At the vdW-DF3-opt2 level, EuB6 (Pm-3m) shows a local spin moment on Eu of 6.65 μB.
At the BLYP level, Ba2EuSbO6 (Fm-3m) shows a local spin moment on Eu of 5.96 μB.
According to PBEsol, BaEu2ZnO5 (Pnma) has a local spin moment on Eu of 6.00 μB.
According to r2SCANh, Li₂EuGeS₄ (I4̄2m, tetragonal) has a local spin moment on Eu of 6.91 μB.
According to LAK, EuCdGeSe₄ (Ama2, orthorhombic) has a local spin moment on Eu of 6.91 μB.
Experiment gives Eu (bcc, Im-3m) an ordered moment of 5.9 μB (for Eu, neutron diffraction). At the revPBE+D3 level, Eu (Im3̄m, cubic) shows a local spin moment on Eu of 7.07 μB.
At the vdW-DF3-opt2 level, EuZn₂P₂ (P3̄m1, trigonal) shows a local spin moment on Eu of 6.70 μB.
According to revPBE, scheelite-type EuWO₄ has a local spin moment on Eu of 6.69 μB and a local spin moment on W of 0.05 μB.
According to RPBE, EuBiW2O9 (Pnma) has a local spin moment on Eu of 6.05 μB.
At the r2SCAN level, EuIr2Si2 (I4/mmm) shows a local spin moment on Eu of 6.68 μB.
At the revPBE+D3 level, Eu₂ZnGe₂OS₆ (P4̄2₁m, tetragonal) shows a local spin moment on Eu of 6.71 μB.
At the vdW-DF-cx level, KEuSiS₄ (P2₁, monoclinic) shows a local spin moment on Eu of 6.37 μB.
According to B3LYP, EuTiO3 (Pm-3m) has a local spin moment on Eu of 6.79 μB.
At the r2SCANh level, EuAuSb (P6₃/mmc, hexagonal) shows a local spin moment on Eu of 6.95 μB.
At the PBE level, Eu₃In₂P₄ (Pnnm, orthorhombic) shows a local spin moment on Eu of 6.75 μB.